Calculated properties

a-SiO$_2$ with a surface OH coverage of 4.1 per nm², reaction O-H* + Hf(NMe2)4 → O-Hf(NMe2)3* + HNMe2 (Hf(NMe2)4 = tetrakis(dimethylamido)hafnium) at a full inhibitor layer of trimethoxy(propyl)silane (bound by Si(nPr)(OMe)3 + H* → SiC5H13O2* + CH4O; 2.8 per nm²), 1.45 nm² cell, gas at 10 Pa | transition-state theory on rev-vdW-DF2//r²SCAN+rVV10 (remark: not checked against measurements; from a constrained structure, not a true saddle; one patch of a glass that a learned potential made; the slab has a lower form; with estimated vibrations) | Arrhenius activation energy E$_a$ with the adsorbed state as initial state, T = 250 °C: 2.72 eV | log10 k$_{fwd}$ (k$_{fwd}$ in s⁻¹, adsorbed reactant) at 250 °C: -16.3 | log10 of the reaction probability at 250 °C: -30.4
β-Si3N4(0001) with 6.0 OH and 6.0 NH per nm², carrying the product of Ru(dmbd)(CO)3 → Ru(dmbd)(CO)2* + CO, reaction Ru(dmbd)(CO)2* + H2 → Ru(dmbd)(CO)2(H2) (which leaves the surface), 1.50 nm² cell, gas at 10 Pa | transition-state theory on HSE06-D3(BJ)//r²SCAN+rVV10 (remark: not checked against measurements; the saddle may be that of another motion; the slab has a lower form) | Arrhenius activation energy E$_a$ with the adsorbed state as initial state, T = 250 °C: 0.46 eV | log10 k$_{fwd}$ (k$_{fwd}$ in s⁻¹, adsorbed reactant) at 250 °C: 8.0 | common logarithm of the rate coefficient for the reverse process (per second) at 250 °C: 7.4 | log10 of the reaction probability at 250 °C: -4.7
a-Al$_2$O$_3$ with a surface OH coverage of 7.2 per nm², reaction O-[C6H15Si]* + MoO2Cl2 → O-MoOCl2(O[C6H15Si])* at a full inhibitor layer of butyl(dimethylamino)dimethylsilane (bound by SiMe2(nBu)(NMe2) + H* → SiC6H15* + C2H7N; 2.7 per nm²), 1.11 nm² cell, gas at 10 Pa | transition-state theory on HSE06-D3(BJ)//r²SCAN+rVV10 (remark: not checked against measurements; a higher saddle may lie on the way; an unconfirmed saddle; one patch of a glass that a learned potential made; the slab has a lower form; with estimated vibrations) | Arrhenius activation energy E$_a$ with the adsorbed state as initial state, T = 400 °C: 1.20 eV | log10 k$_{fwd}$ (k$_{fwd}$ in s⁻¹, adsorbed reactant) at 400 °C: 2.5 | common logarithm of the rate coefficient for the reverse process (per second) at 400 °C: 2.0 | log10 of forward reaction events per site per second at 400 °C, disregarding the reverse reaction: -6.8